Calculated properties

crystal & system & method & remark & result \\
\hline
amorphous InGaZnO4 & O atom (bonded to 2 In, 1 Ga and 1 Zn at 1.93 to 2.34 Å), defect-free, quenched sample 1 & LAK on r2SCAN geometries & such values missed their lab check; a learned potential made the glass & quadrupole coupling C_Q of ¹⁷O 4.63 MHz \\
amorphous In-Ga-Zn oxide (In:Ga:Zn = 1:1:2) & O atom (bonded to 1 Ga and 2 Zn; 2.97 Å from the defect) at interstitial H (charge -1; as a hydroxyl; nearest metals Ga at 2.3 Å, Zn at 2.4 Å, Zn at 2.5 Å, Ga at 2.6 Å and In at 2.8 Å) & LAK on r2SCAN geometries & such values missed their lab check; a learned potential made the glass; metals trap two of the electrons, and in HSE06 such forms are almost never as stable as charge +1; includes a lasting rearrangement of the glass & quadrupole coupling C_Q of ¹⁷O 4.69 MHz \\
a-InGaO (In:Ga = 1:2) & O atom (of a hydroxyl; neighbours Ga at 1.95 Å (which has 5 O), In at 2.29 Å (5 O); H at 0.972 Å; 0.97 Å from the defect) at interstitial H (charge -1; as a hydroxyl; nearest metals Ga at 2.4 Å, In at 2.5 Å, In at 2.8 Å, Ga at 2.9 Å and Ga at 3.0 Å) & DFT-r2SCAN & such values missed their lab check; a learned potential made the glass; it may ionize in a larger cell; metals trap two of the electrons, and in HSE06 such forms are almost never as stable as charge +1 & quadrupole coupling C_Q of ¹⁷O -5.67 MHz; field-gradient asymmetry η 0.46 \\
amorphous In-Ga-Zn-O (In:Ga:Zn = 5:1:6) & O atom (bonded to 3 In and 1 Zn; to 3 In without the defect; 3.20 Å from the defect) at interstitial H (charge -1; as a hydroxyl; nearest metals Zn at 2.4 Å, Zn at 2.5 Å, In at 2.5 Å, Zn at 2.5 Å and In at 2.9 Å) & HSE06 on r2SCAN geometries & such values missed their lab check; a learned potential made the glass; metals trap two of the electrons, and in HSE06 such forms are almost never as stable as charge +1; includes a lasting rearrangement of the glass; the sign means little, as η is near 1 & quadrupole coupling C_Q of ¹⁷O 3.02 MHz \\
amorphous In-Ga-Zn oxide (In:Ga:Zn = 3:1:2) & O atom (bonded to 2 In and 1 Ga; 2.92 Å from the defect) at an O vacancy holding one H (charge -1; as H on metal; the missing O was bonded to 3 In and 1 Zn; nearest metals In at 1.7 Å, In at 2.1 Å, In at 2.5 Å, In at 2.7 Å and Zn at 3.7 Å) & DFT-r2SCAN & such values missed their lab check; a learned potential made the glass; it may ionize in a larger cell; metals trap two of the electrons, and in HSE06 such forms are almost never as stable as charge +1 & quadrupole coupling C_Q of ¹⁷O 5.14 MHz; field-gradient asymmetry η 0.58 \\
amorphous In-Ga-Zn-O (In:Ga:Zn = 1:3:2) & O atom (neighbours Ga at 1.83 Å (which has 4 O), Ga at 1.84 Å (4 O), Zn at 2.08 Å (5 O); 2.86 Å from the defect) at an O vacancy holding one H (charge -1; as H on metal; the missing O was bonded to 1 In and 2 Ga; nearest metals Ga at 1.8 Å, Ga at 2.0 Å, Ga at 2.8 Å, In at 3.0 Å and Zn at 3.3 Å) & LAK on r2SCAN geometries & such values missed their lab check; a learned potential made the glass; metals trap two of the electrons, and in HSE06 such forms are almost never as stable as charge +1; includes a lasting rearrangement of the glass & quadrupole coupling C_Q of ¹⁷O -4.75 MHz; field-gradient asymmetry η 0.54 \\